First-principles data

a free-standing (011) film of 8 cation layers cut from polar orthorhombic (Pca21) ZrO2, polar axis c, at -3% biaxial strain, bare
functional: LDA on r²SCAN+rVV10 geometries
remark: not checked against measurements; it may have no barrier to the lower form; only metastable
vacuum level on the side the polarization points toward minus that on the opposite side: -1.08 eV